{"formula": "DyRh₂In", "sg": "No. 225", "xc": "DFT-PBE", "remark": "4f moments left out", "net spin moment [μB/atom]": 0.00}
{"formula": "FeV3O9", "sg": "C2/c", "xc": "r2SCAN+U", "net spin moment [μB/atom]": 0.00}
{"formula": "YAuO₂(SeO₄)", "sg": "No. 2", "xc": "r2SCAN+rVV10", "net spin moment [μB/atom]": 0.00}
{"formula": "FeS", "sg": "No. 150", "xc": "DFT-HSE06", "net spin moment [μB/atom]": 0.00}
{"formula": "CsUNbO₆", "sg": "No. 14", "xc": "r2SCAN+rVV10", "net spin moment [μB/atom]": 0.00}
{"formula": "LaIrPtGeSi", "sg": "No. 129", "xc": "DFT-r2SCAN", "net spin moment [μB/atom]": 0.00}
{"formula": "Hf3P", "sg": "I-4", "xc": "DFT-r2SCAN", "net spin moment [μB/atom]": 0.00}
{"formula": "NaIO4", "sg": "Pnc2", "xc": "DFT-r2SCAN", "net spin moment [μB/atom]": 0.00}
{"formula": "Cs2TiI6", "sg": "Fm-3m", "xc": "rev-vdW-DF2", "net spin moment [μB/atom]": 0.00}
{"formula": "Rb₂LaReO₆", "sg": "No. 225", "xc": "DFT-PBE", "net spin moment [μB/atom]": 0.00}
{"formula": "Rh5Cu2Ga3", "sg": "R-3m", "xc": "DFT-r2SCAN", "net spin moment [μB/atom]": 0.00}
{"formula": "Ta₃B₈", "sg": "No. 191", "xc": "DFT-r2SCAN", "net spin moment [μB/atom]": 0.00}
{"formula": "Na₂Mn₂As₂O₇(AsO₄)", "sg": "No. 1", "xc": "r2SCAN+U", "net spin moment [μB/atom]": 0.00}
{"formula": "Na₂CdO₂", "sg": "No. 60", "xc": "DFT-PBE", "net spin moment [μB/atom]": 0.00}
{"formula": "Mn₆RuGe", "sg": "No. 225", "xc": "DFT-r2SCAN", "remark": "the magnetic order is undecided", "net spin moment [μB/atom]": 0.81}
{"formula": "Cd₂CoFeO₆", "sg": "No. 148", "xc": "r2SCAN+U", "net spin moment [μB/atom]": 0.50}